compound & symmetry & case & functional & remark & result \\
\hline
SiSSe & P3m1, #156 & - & PBE+D3(BJ) & - & hole eff. mass (directional harmonic avg.) 0.570 m_e \\
L12 Fe3Ga(1 1 1) & Pm-3m, #221 & 8.3 Å film & DFT-PBE & - & density of states within about 0.2 eV of the Fermi energy 0.879 states/eV per atom; electron spin polarization in an energy window around EF -53.15 %; highest spin magnetic moment among all atomic sites 2.539 μB \\
ordered Zr0.25Ti0.75O2 & I-42m, #121 & - & DFT-PBEsol & doubtful: it includes the strain energy of another functional's geometry & mixing energy relative to ZrO2 and TiO2 in the P42/nmc structure -7.112 meV/atom \\
TiMo3N4 & P-6m2, #187 & Bi atom occupying a Mo lattice site (Bi_Mo) (site 2 of 2), 1 in 12 & DFT-PBE & doubtful: it includes the strain energy of another functional's geometry & ΔE_sub 5.65 eV \\